## calcium pyroborate (P-1, No. 2)
r2SCAN results
mass density: 2.75 g/cm³
energy relative to the most stable decomposition products: 2 meV/atom
atomization energy per atom: 6.48 eV atom⁻¹
observed: Ca2B2O5 (P21/c): density = 2.85 g/cm³

## chromium dioxide (C2/m, No. 12), element: Li
the filling of voids (a learned potential's choice of filling) results
inserted Li per f.u.: 0.33

## CoBO3 (C2/c, No. 15)
r2SCAN results
E_form: -1.88 eV atom⁻¹

## MnVO4 (Cmmm, No. 65)
r²SCAN+U results
E_form: -2.17 eV atom⁻¹

## potassium pyrosulfate (P1, No. 1)
PBE results
mass density: 2.16 g/cm³
atomization energy per atom: 4.36 eV atom⁻¹
observed: K2S2O7 (C2/c): density = 2.512 g/cm³ (298 K)

## beta-hafnium nitride chloride
PBE results
V/N: 19.3 Å3/atom

## ordered Hf0.5Ti0.5Fe2 (F-43m, No. 216)
r2SCAN results
E_form: -0.24 eV atom⁻¹

## EuPdSn2 (Cmcm, No. 63)
r2SCAN results
V/N: 24.2 Å3/atom

## Nb4SiTe4 (P4/mcc)
r²SCAN+rVV10 results
E_form: -0.69 eV atom⁻¹

## ThCl2F2 (C2/m, No. 12)
r2SCAN results
V/N: 20.8 Å3/atom

## In2Ti3TeO12 (Cmm2, No. 35)
r2SCAN results
mass density: 5.60 g/cm³
energy relative to the most stable decomposition products: 53 meV/atom
atomization energy per atom: 5.47 eV atom⁻¹

## PmLuO3 (Cm), gap: HSE06, wavelength: 589, thickness: 500
PBE results
remark: 4f levels left out
calculated Kane energy at the minimum direct band gap: 0.77 eV

## KSc(SO4)2 (R3, No. 146)
PBE0 results
calculated direct band gap: 7.55 eV
mass density: 2.63 g/cm³
energy relative to the most stable decomposition products: 20 meV/atom
observed: KSc(SO4)2 (monoclinic, KFe(SO4)2 type, C2/m): density = 2.58 g/cm³ (X-ray density)

## CsLu3O5 (P-6m2)
r²SCAN+rVV10 results
calculated Eg: 3.44 eV

## Pb2OsBr6 (P2_1/c, No. 14)
HSE06 results
calculated direct band gap: 2.04 eV

## LiTlSe2 (P-3m1, No. 164)
r2SCAN results
total magnetic moment per atom: 0.00 μ_B/atom

## CuSi2O5 (Cmc2_1, No. 36)
r²SCAN+rVV10 results
mass density: 3.21 g/cm³
atomization energy per atom: 5.93 eV atom⁻¹

## CoRh2Zn (P4/mmm, No. 123)
r2SCAN results
V/N: 13.2 Å3/atom

## Li5OBr3 (Pmm2, No. 25)
PBE results
total magnetic moment per atom: 0.00 μ_B/atom

## ScCoSi2 (Pnma, No. 62)
PBE results
total magnetic moment per atom: 0.00 μ_B/atom

## Sc2Ir5GaB2 (P4/mbm)
r2SCAN results
calculated Eg: 0.00 eV

## scandium oxychloride (R-3m, No. 166)
HSE06 results
calculated direct band gap: 5.99 eV

## Mn2CrCl6 (Pnnm, No. 58), element: Cr
r²SCAN+U+V (U and V by linear response) results
largest atomic magnetic moment from r²SCAN+U+V: 4.51 μ_B

## Nd4N2Se3 (C2/c, No. 15)
GW (G0W0@r²SCAN) results
remark: 4f levels left out
calculated Eg: 2.48 eV